DFT results

DFT-LDA predicts that Mo₃P₂Ru₃ (No. 6) has a density of states within about 0.2 eV of the Fermi level of 0.740 states/eV per atom.
DFT-LDA gives CN₃Nb₂Ta₂ (No. 8) a density of states within about 0.2 eV of the Fermi level of 0.358 states/eV per atom.